1. BaBe(PO4)F (space group Cc): DFT (r2SCAN) maximum TSM electromechanical coupling k² 1.3 %, largest thin-film piezoelectric coefficient e31,f 0.25 C m⁻², max. energy harvesting FoM 0.68 GPa
2. ilmenite-type NaBiO3, holes: r2SCAN with spin–orbit coupling (remark: The undoped crystal's own electrons and holes change the coefficient by 10 μV/K or more up to 10¹⁸ per cm³ at 900 K, and the second set's often at heavier doping and lower temperature too. Those values hang on the gap, and on giving electrons and holes the same relaxation time. r2SCAN usually makes a gap too narrow. HSE06 gives these bands a gap of 2.66 eV; The holes are so heavy that they may hop rather than move in bands, which the calculation assumes) Seebeck coefficient S at T = 300 K and doping concentration 1e+18 cm⁻³ 840 uV/K, Seebeck coefficient S at T = 300 K and doping concentration 1e+19 cm⁻³ 642 uV/K, Seebeck coefficient S at T = 300 K and doping concentration 1e+20 cm⁻³ 443 uV/K, Seebeck coefficient S at T = 300 K and doping concentration 1e+21 cm⁻³ 246 uV/K
3. Sc4GeSe3 (space group I4/mmm): DFT (r2SCAN) temperature coefficient of resistance (TCR) at 300 K 0.37 % per K, ρ(77 K) 3.1 μΩ-cm, 8 nm wire resistivity at 300 K along the best of three axes 34 μΩ-cm, current-weighted MFP at 300 K 7.1 nm, transport relaxation time τtr (Drude model, 300 K) 11 fs, electronic thermal conductivity LσT at 300 K (Wiedemann–Franz) 30 W m⁻¹ K⁻¹
4. BiSiSe3 (space group R-3), conduction-band electrons: HSE06 with spin–orbit coupling Seebeck coefficient S at T = 900 K and doping concentration 1e+18 cm⁻³ -414 uV/K, Seebeck coefficient S at T = 900 K and doping concentration 1e+19 cm⁻³ -320 uV/K, Seebeck coefficient S at T = 900 K and doping concentration 1e+20 cm⁻³ -168 uV/K, Seebeck coefficient S at T = 900 K and doping concentration 1e+21 cm⁻³ -85 uV/K
5. Cs2Al2Sb2O7 (space group P-3m1), temperature: 600 K: DFT (r2SCAN) cubic anharmonic force as a percentage of the harmonic force at classical thermal displacements 25, 100 × τ_4ph⁻¹/τ_total⁻¹ for heat-carrying modes 20, percentage contribution of tunneling to thermal conductivity 21
6. Mg2SeBr2 (space group R-3m): r2SCAN+rVV10 avg. on-site spring constant k of Mg 72 N/m, avg. on-site spring constant k of Se 99 N/m, avg. on-site spring constant k of Br 67 N/m
7. Cu3NbSeS3 (space group R3m): DFT (r2SCAN) r.m.s. amplitude of thermal vibration of Cu along the c-axis at T = 298 K 0.118 Å, rms displacement of Cu perpendicular to c at 298 K 0.121 Å, r.m.s. amplitude of thermal vibration of Nb along the c-axis at T = 298 K 0.077 Å, rms displacement of Nb perpendicular to c at 298 K 0.078 Å, r.m.s. amplitude of thermal vibration of Se along the c-axis at T = 298 K 0.085 Å, rms displacement of Se perpendicular to c at 298 K 0.106 Å
8. Bi4O4Se3 (space group Amm2): DFT (r2SCAN) (remark: signs depend on the cell's orientation) NLO coefficient d33 -34.5 pm/V, NLO coefficient d32 -13.8 pm/V, NLO coefficient d31 -2.07 pm/V
9. CaSnS2F (space group P4/nmm): r2SCAN+rVV10 r.m.s. amplitude of thermal vibration of F along the c-axis at T = 298 K 0.104 Å, rms displacement of F perpendicular to c at 298 K 0.089 Å
10. Sr3P6O6N8 (space group P-3), at 600 K: DFT (r2SCAN) grain-interior phonon thermal conductivity parallel to a at 100 nm grain size 2.2 W m⁻¹ K⁻¹, b-axis lattice thermal conductivity of a single 100 nm grain 2.2 W m⁻¹ K⁻¹, phonon thermal conductivity in the c direction inside one 100 nm grain 1.1 W m⁻¹ K⁻¹
11. ordered Mg0.25Hg0.25Cd0.5S (space group I-42m): r2SCAN+rVV10 and r2SCAN piezoelectric stress coefficient e33 maximized over crystal orientation 0.46 C m⁻², largest longitudinal piezoelectric modulus d 9.3 pC/N, maximum shear piezoelectric coefficient d 16.3 pC/N, abs(dh) 0.0 pC/N, maximum longitudinal piezoelectric voltage coefficient 97.6 mV m/N, (k_t²)_max 2.5 %
12. Ca2Zn2P3 (space group C2/m): HSE06 with spin–orbit coupling intrinsic S at T = 600 K (DOS scattering model) 125 uV/K, intrinsic S at T = 900 K (DOS scattering model) 94 uV/K